formula & space group & functional & result \\
\hline
TlSe-type KInS$_2$ & - & PBEsol & lowest optical phonon at the zone centre (negative if imaginary) 74.78 cm⁻¹ \\
Pt$_5$Ni$_4$ & I4/mmm & PBEsol & lowest optical phonon at the zone centre (negative if imaginary) 87.40 cm⁻¹ \\
CdHg$_4$ZnS$_6$ & Cm & Stillinger-Weber (force field) & lowest optical phonon at the zone centre (negative if imaginary) 61.02 cm⁻¹ \\
SrTiF6 & R-3m & PBEsol & lowest optical phonon at the zone centre (negative if imaginary) -31.46 cm⁻¹ \\
TiNbSi$_4$ & F222 & PET-OMAD-S (machine-learned potential) & lowest optical phonon at the zone centre (negative if imaginary) 177.9 cm⁻¹ \\
BeCdHgTe3 & Cm & PET-MAD-S 1.6 (machine-learned potential) & lowest optical phonon at the zone centre (negative if imaginary) 30.07 cm⁻¹ \\
ZnCN$_2$ & R$\bar{3}$m & PET-MAD-S 1.6+D3(BJ) (machine-learned potential) & lowest optical phonon at the zone centre (negative if imaginary) 171.9 cm⁻¹ \\
NbNiSn & F$\bar{4}$3m & PBEsol & lowest optical phonon at the zone centre (negative if imaginary) 194.2 cm⁻¹ \\
TiPd$_4$Ni$_3$Ge$_4$ & P$\bar{4}$2m & MACE-MPA-0 (machine-learned potential) & lowest optical phonon at the zone centre (negative if imaginary) 44.76 cm⁻¹ \\
NaAg$_4$Cl$_5$ & I4/mmm & PBEsol & lowest optical phonon at the zone centre (negative if imaginary) 19.84 cm⁻¹; mean electronic relative permittivity 4.808; long-wavelength refractive index (mean over directions) 2.193; birefringence (extraordinary less ordinary index) -0.031 \\
Sc6Se5S & C2/m & PBEsol & lowest optical phonon at the zone centre (negative if imaginary) 93.00 cm⁻¹ \\
Hf$_4$TiN$_4$ & I4/m & PBEsol & lowest optical phonon at the zone centre (negative if imaginary) 136.9 cm⁻¹ \\
MgLaIrGe$_2$ & I$\bar{4}$m2 & SevenNet-0 (machine-learned potential) & lowest optical phonon at the zone centre (negative if imaginary) 46.42 cm⁻¹ \\
TiAuAl & P$\bar{6}$m2 & PET-OMat-S (machine-learned potential) & lowest optical phonon at the zone centre (negative if imaginary) 95.17 cm⁻¹ \\
Hf2Nb2C3 & C2/m & PET-OMat-S (machine-learned potential) & lowest optical phonon at the zone centre (negative if imaginary) 136.4 cm⁻¹ \\
Au3AgSn3 & R-3 & PBEsol & lowest optical phonon at the zone centre (negative if imaginary) 30.45 cm⁻¹ \\